DFT results

compound & symmetry & case & theory & result \\
\hline
In2TeSe2 & R-3m & - & DFT-r2SCAN & E_form -0.5 eV per atom \\
(121) Zn2VO4 surface & Imma & - & DFT-r2SCAN & surface formation energy 1.1 J/m² \\
CdSb2 & I4122 & Hg_{i} & the study of a defect (r2SCAN+rVV10, against HSE06's band edges) & E_f(defect) at EF = (EV + EC)/2 for the most favorable chemical potentials -0.28 eV; midgap interstitial formation energy E_form relative to the elemental phase -0.28 eV \\
Zn2AlO2N & Pca21 & - & r2SCAN+rVV10 & E_form -1.7 eV per atom \\